Formula, Symmetry, Case, Theory, Remark, Result
monoclinic Y2Si2O7, P21/m, under biaxial strain of -2% in the (001) plane, r²SCAN, -, longest distance from O to its first shell of neighbours 1.682 Å; strain normal to the (001) plane 1.452 %
tetragonal Hf5Te4, I4/m, -, vdW-DF2, -, volume 27 Å³/atom
rhombohedral In2AlB2N5, R3m, -, MS0, doubtful, hole mass (harmonic mean over directions) 0.537 m_e
rhombohedral Pb2S3, R-3, -, r2SCAN+rVV10, -, density 6.319 g/cm³; mean distance to the nearest neighbour 2.693 Å; lattice constant a 6.903 Å; lattice constant c 19.51 Å; mean distance from the S site to its 3 nearest neighbours 2.731 Å